Compound; Symmetry; Method; Remark; Formation enthalpy [eV per atom]; measured
Mg2NbO3; C2/m; DFT-r2SCAN; -; -2.33; -
In2SSe2; Imm2; PET-OMAD-S (machine-learned potential); -; -0.49; -
CsYS2O8; P-3m1; DFT-r2SCAN; -; -2.28; -
Ca2Al2S5; Ima2; DFT-HSE06; -; -1.63; -
YCuAg; Cmcm; DFT-r2SCAN; -; -0.25; -
Cd3SSe2; Cc; GAM; -; -0.54; -
Rb2InH5; I4mm; RPA@r²SCAN; doubtful: it includes the strain energy of another functional's geometry; -0.08; -
MgCuPd2; P4/mmm; MS1; -; -0.49; -
Cd3SeSTe; C2221; SevenNet-l3i5+D3(BJ) (machine-learned potential); -; -0.52; -
GaAlAs2; Pmm2; vdW-DF-cx; doubtful: it includes the strain energy of another functional's geometry; -0.37; -
NbZrW; Imma; DFT-HSE06; -; 0.35; -
TiMo3; P4/mmm; DFT (LDA); -; -0.14; -
SrHfCu4Al2; P-6m2; SOGGA11; -; -0.24; -
W3Mo3Al2C4; P-3m1; DFT-PBEsol; -; -0.01; -
TiAl2Si; I4/mmm; RPA@r²SCAN; doubtful: it includes the strain energy of another functional's geometry; -0.36; -
ScAgGa2; P4/mmm; DFT-r2SCAN; -; -0.41; -
CuInGa4Se8; P-42m; DFT-r2SCAN; -; -0.66; -
CsPbBr3 (cesium lead tribromide); R-3c; PET-OMAD-S (machine-learned potential); -; -1.41; -
NiAl2; Immm; DFT-HSE06; doubtful: it includes the strain energy of another functional's geometry; -0.44; -
CsHI2; I4/mcm; DFT (LDA); doubtful: it includes the strain energy of another functional's geometry; -1.09; -
cubic strontium fluoride; -; RPA@r²SCAN; -; -4.19; formation enthalpy -289 kcal/mol (298 K)
TaNbAu; P4/nmm; PET-MAD-S 1.6 (machine-learned potential); -; -0.13; -
Ga3AlAs2Bi2; Pmm2; DFT-PBEsol; -; -0.07; -
Sn3MgSSe3; R3m; PET-OMat-S (machine-learned potential); -; -0.62; -
Zr2SnN; R3m; DFT-HSE06; -; -1.19; -
NiGa2Se4; I-4; WC; doubtful: it includes the strain energy of another functional's geometry; -0.38; -
Ge2BiGaSe5; Cm; DFT-r2SCAN; -; -0.30; -
Sc4N2O3; C2/m; DFT (LDA); doubtful: it includes the strain energy of another functional's geometry; -3.01; -
HfZr3N4; Pm-3m; SOGGA; -; -1.97; -
HfTiHg; P4/nmm; DFT-PBEsol; -; -0.06; -
Cs2TiF6 (caesium hexafluorotitanate); Fm-3m; DFT (LDA); -; -3.49; -
Mo4GaGeC2; P-6m2; PET-OMat-S (machine-learned potential); -; -0.14; -